Calculated properties

1. reduced-density amorphous InGaZnO4 (ρ = 4.75 g cm⁻³), O atom (bonded to 1 Ga and 2 Zn; 3.92 Å from the defect) at interstitial H (charge +1; as a hydroxyl; nearest metals Ga at 2.4 Å, Zn at 2.5 Å, Zn at 2.7 Å, Zn at 2.7 Å and Zn at 3.2 Å): r²SCAN (remark: not checked against measurements; a learned potential made the glass; without the cell's charged background, about 0.2 eV higher per unit of positive charge; with the core hole its sign may differ) initial-state O 1s binding-energy shift (relative to its element's mean in the defect-free film) 0.23 eV, initial-state O 1s binding-energy shift (relative to the same atom without the defect) 0.13 eV